With ωB97M-V//r2SCAN+rVV10, we obtain for HfCl4 adsorbed on a full inhibitor layer of (dimethylamino)dimethyl(3,3,3-trifluoropropyl)silane (bound by SiMe2(C2H4CF3)(NMe2) + H* → SiC5H10F3* + C2H7N; 2.1 per nm²), less one molecule per cell, on amorphous SiO2 film surface with an areal OH density of 4.1/nm² (A = 1.45 nm² per cell) (remark: not checked against measurements; one patch of a glass that a learned potential made; the slab has a lower form) an E_ads of the molecule (negative = bound) of -1.01 eV.
Calculations on the reaction MoO2Br2 → MoOBr2* + O* at a full inhibitor layer of acetylacetone (enol) (bound by Hacac → C5H7O2* + ½ H2; 3.3 per nm²) on bare Mo(110) surface (A = 1.54 nm² per cell) with rev-vdW-DF2//r2SCAN+rVV10 (remark: not checked against measurements; the top may be a constrained point on the way into the layer) yield a transition-state level, with the zero of energy at the separated reactants of 0.07 eV and an inhibitor-induced shift in transition-state energy (inhibited minus uninhibited surface, each at its best site) of 5.07 eV.
Calculations on the reaction O-H* + HfCl4 → O-HfCl3* + HCl at a full inhibitor layer of butanethiol (bound by BuSH + OH* → C4H9S* + H2O; 3.8 per nm²) on hydroxylated monoclinic HfO2(-111), with 2.3 terminal OH and 2.3 bridging OH per nm² (1.31 nm² cell, gas at 10 Pa) with transition-state theory on optB88-vdW//r2SCAN+rVV10 (remark: not checked against measurements; from a constrained structure, not a true saddle; other bonds change too; the true top may be higher; with estimated vibrations) yield a log10 of the site-normalized net reaction rate in s⁻¹ at 150 °C, with competing channels neglected of -7.7, a log10 of the site-normalized net reaction rate in s⁻¹ at 250 °C, with competing channels neglected of -6.5 and a log10 of the site-normalized net reaction rate in s⁻¹ at 350 °C, with competing channels neglected of -5.7.
Calculations on the reaction Mo(PhEt)(PhEt·H)* + H2 → Mo(PhEt·H)(H2)* + PhEt (with the co-reactant's H-H bond parted) on β-Si3N4(0001) with 6.0 OH and 6.0 NH per nm², carrying the product of O-H* + Mo(PhEt)2 → O-Mo(PhEt)(PhEt·H)* (A = 1.50 nm² per cell) with optB88-vdW//r2SCAN+rVV10 (remark: not checked against measurements; a lower path may exist; from a constrained structure, not a true saddle; the products lie above the transition state; the reference surface relaxed to a lower form; the slab has a lower form; the surface rearranged as it relaxed) yield an activation energy from the adsorbed state of 1.20 eV and a transition-state level, with the zero of energy at the separated reactants of 1.10 eV.
With r2SCAN+rVV10, we obtain for the reaction Ru(EtCp)2 → C14H17Ru* + H* (by C-H scission; Ru(EtCp)2 = bis(ethylcyclopentadienyl)ruthenium) at a full inhibitor layer of bis(dimethylamino)dimethylsilane (bound by SiMe2(NMe2)2 + H* → SiC4H12N* + C2H7N; 1.9 per nm²) on disordered RuO2/Ru(0001) with 3.8 OH nm⁻², a stand-in for ruthenium's native oxide (A = 1.57 nm² per cell) (remark: an unconfirmed saddle; one patch of a glass that a learned potential made) a d(H–O) of the reacting pair at the TS of 1.12 Å, a d(C–H) of the reacting pair at the TS of 1.52 Å and a d(C–Ru) of the reacting pair at the TS of 3.34 Å.
Calculations on tricarbonyl(trimethylenemethane)ruthenium adsorbed on a full inhibitor layer of (dimethylamino)trimethylsilane (bound by SiMe3(NMe2) + H* → SiC3H9* + C2H7N; 2.8 per nm²), less one molecule per cell, on wurtzite CoO(0001) with 5.7 bridging OH per nm² (a model of cobalt's native oxide) (1.40 nm² cell) with transition-state theory on rev-vdW-DF2//r2SCAN+rVV10 (remark: not checked against measurements; this method nearly closes the oxide's gap; with estimated vibrations) yield an Arrhenius activation energy of molecular desorption at 250 °C of 0.52 eV, a log10 of the molecular desorption rate constant in s⁻¹ at 150 °C of 11.3 and a log10 of the molecular desorption rate constant in s⁻¹ at 250 °C of 12.5.
With transition-state theory on optB88-vdW//r2SCAN+rVV10, we obtain for MoF6 adsorbed on a full inhibitor layer of (dimethylamino)trimethylsilane (bound by SiMe3(NMe2) → SiC5H14N* + ½ H2; 2.0 per nm²) on bare W(110) surface (in-plane cell area 1.48 nm², pressure of the gas 10 Pa) (remark: not checked against measurements; with estimated vibrations) a base-10 logarithm of the equilibrium fractional coverage of the intact adsorbate at 400 °C, without reactions of 0.0.
Calculations on tricarbonyl(trimethylenemethane)ruthenium adsorbed on a full inhibitor layer of 1-hexene (bound by BuCHCH2 → C6H11* + ½ H2; 4.4 per nm²), less one molecule per cell, on bare Ru(0001) surface (A = 1.57 nm² per cell) with transition-state theory on r2SCAN+rVV10 (remark: not checked against measurements; it binds more strongly between the inhibitors; rates may be too high at low temperature; with estimated vibrations) yield an Arrhenius activation energy of molecular desorption at 250 °C of 0.87 eV, a log10(A_des / s⁻¹) for molecular desorption at 250 °C of 17.6, a log10 of the molecular desorption rate constant in s⁻¹ at 150 °C of 7.1, a log10 of the molecular desorption rate constant in s⁻¹ at 250 °C of 9.2 and a log10 of the molecular desorption rate constant in s⁻¹ at 350 °C of 10.5.
Calculations on the reaction [C2F3O2]* + Ru(tmm)(CO)3 → [C2F3O2]Ru(tmm)(CO)2* + CO (Ru(tmm)(CO)3 = tricarbonyl(trimethylenemethane)ruthenium) at a full inhibitor layer of CF3COOH (bound by CF3COOH → C2O2F3* + ½ H2; 6.1 per nm²) on bare Cu(111) surface (in-plane cell area 1.48 nm², pressure of the gas 10 Pa) with transition-state theory on optB88-vdW//r2SCAN+rVV10 (remark: not checked against measurements; a higher saddle may lie on the way; a spectator ligand has slipped on or left its metal; with estimated vibrations) yield a log10 of the forward rate constant from the adsorbed state (s⁻¹) at 250 °C of -10.9 and a log10 of the reaction probability at 250 °C of -25.3.
Calculations on MoO2Cl2 adsorbed on a full inhibitor layer of pyrrole (bound by pyrrole → C4H4N* + ½ H2; 3.9 per nm²), less one molecule per cell, on bare (100) face of TiN (A = 1.78 nm² per cell) with transition-state theory on r2SCAN+rVV10 (remark: not checked against measurements; with estimated vibrations) yield an Arrhenius activation energy of molecular desorption at 400 °C of 3.68 eV, a log10 of the molecular desorption rate constant in s⁻¹ at 250 °C of -16.3, a log10 of the molecular desorption rate constant in s⁻¹ at 400 °C of -8.4 and a log10 of the molecular desorption rate constant in s⁻¹ at 550 °C of -3.4.
With transition-state theory on r2SCAN+rVV10, we obtain for the reaction O-H* + MoCl5 → O-MoCl4* + HCl at a full inhibitor layer of (dimethylamino)dimethyl(3,3,3-trifluoropropyl)silane (bound by SiMe2(C2H4CF3)(NMe2) + H* → SiC5H10F3* + C2H7N; 1.8 per nm²) on amorphous Al2O3 film surface with an areal OH density of 7.2/nm² (in-plane cell area 1.11 nm², pressure of the gas 10 Pa) (remark: not checked against measurements; an unconfirmed saddle; one patch of a glass that a learned potential made; the slab has a lower form; with estimated vibrations) an Ea(from adsorbed state, 400 °C) in the Arrhenius rate law of 1.17 eV, a log10 A (s⁻¹), reaction from the adsorbed state, 400 °C of 13.8, a log10 of the rate constant of the reverse reaction in s⁻¹ at 400 °C of 6.0 and a log10 of the reaction probability at 400 °C of -8.3.
With r2SCAN+rVV10, we obtain for the reaction C4H12NOSi* + H* → C4H13NOSi at a full inhibitor layer of bis(dimethylamino)dimethylsilane (bound by SiMe2(NMe2)2 + H* → SiC4H12N* + C2H7N; 2.0 per nm²) on a-MoO3 with 4.1 OH/nm² (Mo native oxide model) (A = 1.46 nm² per cell) (remark: one patch of a glass that a learned potential made) a net Bader charge of the reacting Mo atom at the TS of 2.82 e and a net Bader charge of the reacting H atom at the TS of 0.64 e.
Calculations on the reaction Ru(C5H5)* + H2 → RuH(C5H5)* + H* (with that H on an atom that held the fragment) on amorphous TiO2 with 4.1 OH/nm² after ruthenocene reacts as O-H* + RuCp2 → O-Ru(C5H5)* + CpH (A = 1.46 nm² per cell) with r2SCAN+rVV10 (remark: not checked against measurements; a lower path may exist; one patch of a glass that a learned potential made) yield a transition-state level, with the zero of energy at the separated reactants of 0.70 eV.
With transition-state theory on rev-vdW-DF2//r2SCAN+rVV10, we obtain for tetrakis(dimethylamido)hafnium adsorbed on a full inhibitor layer of aniline (bound by aniline → aniline*; 1.3 per nm²), less one molecule per cell, on bare Ir(111) surface (A = 1.59 nm² per cell) (remark: not checked against measurements; with estimated vibrations) an Arrhenius activation energy of molecular desorption at 250 °C of 2.48 eV, a log10 of the molecular desorption rate constant in s⁻¹ at 150 °C of -5.0, a log10 of the molecular desorption rate constant in s⁻¹ at 250 °C of 0.7 and a log10 of the molecular desorption rate constant in s⁻¹ at 350 °C of 4.5.